Simulation summary

Calculations on cubic Nb-Mn-Ga compound Nb6MnGa (Pm-3, No. 200) with r2SCAN meta-GGA yield a second-order elastic constant C11 of 314 GPa, a second-order elastic constant C12 of 86.1 GPa and a second-order elastic constant C44 of 76.5 GPa.